First-principles data

Q: What does HSE06+D3 give for BiSb3O4F12 (space group P1, No. 1)?
A: The theoretical E_gap is 3.50 eV.

Task: estimate the HSE06 result for Cs2SeS (space group Pmc21).
Answer: theoretical E_gap 2.54 eV